When an O vacancy (charge +1; the missing O was bonded to 1 In, 1 Ga and 1 Zn; nearest metals In at 2.0 Å, Zn at 2.0 Å, Ga at 2.6 Å, Ga at 3.2 Å and In at 3.8 Å) in a-InGaZnO₄ model prepared by cooling at 3 K/ps is calculated with r2SCAN (remark: not checked against measurements; a learned potential made the glass; it may ionize in a larger cell; this form is never the stable one in HSE06), the rms width of the whole ESR spectrum from In, Ga and H hyperfine coupling is 540.6 mT, the standard deviation σ of the entire In, Ga and H hyperfine pattern in ESR after removing the nucleus with the largest contribution is 24.1 mT and the spin participation ratio (as a fraction of a cell of about 170 atoms) is 0.034.